DFT results

Formula & Symmetry & Functional & Electron Fröhlich coupling constant & Eb (electron polaron) [meV] & Polaronic electron mass [mₑ] & ⟨ħω_LO⟩ [meV] \\
\hline
KH₂PO₃S & #8 & r2SCAN & 2.58 & 143 & 0.77 & 53 \\